Calculated properties

Ca4RhAg3 (R-3m) / r²SCAN / bulk modulus B0 47 GPa